Computed values

| Crystal | Symmetry | Functional | Result |
|---|---|---|---|
| Mg17Zn9MoO27 | R3m | DFT-r2SCAN | ΔH_f -2.4 eV/atom |
| Pd7B3 | P63mc | DFT-r2SCAN | V/N 12 Å^3/atom |
| La-Ni compound La3Ni | Pnma, orthorhombic | DFT-r2SCAN | density 6.47 g cm⁻³; E_hull (compound itself excluded from the hull) 0 meV/atom; cohesive energy 4.28 eV/atom; density of states at the Fermi energy 1.08 per eV per atom |
| Pt5SiSb | P4/mmm, tetragonal | DFT-r2SCAN | shear modulus G 26 GPa; Young's modulus E 74 GPa |